[Fe(C₂H₇NO)(H₂O)₄]²⁺ in aqueous solution, octahedral, quintet, ligand bound by 1 alcohol OH and 1 amine N, protonated at coordinated alcohol O; ligand, in any protonation state: ethanolamine; B3LYP-D4/C-PCM with 12 explicit outer waters; mean Fe–N_amine distance 2.176 angstrom; mean bond length from Fe to the ligand's alcohol OH 2.309 Å; mean Fe–O(aqua) distance 2.157 angstrom; number of hydrogen bonds donated to outer-sphere water molecules 9; H-bond count with outer waters (solute as acceptor) 2
Fe(C₂H₉N₂)(OH)(H₂O)₄³⁺ (aq), octahedral, sextet, ligand bound by 1 amine N, protonated at amine N; ligand, in any protonation state: ethylenediamine; B3LYP-D4/C-PCM with 12 explicit outer waters; mean Fe–N_amine distance 2.179 angstrom; d_avg(Fe–OH) 1.893 angstrom; mean Fe–O(aqua) distance 2.095 angstrom; number of hydrogen bonds donated to outer-sphere water molecules 11; H-bond count with outer waters (solute as acceptor) 3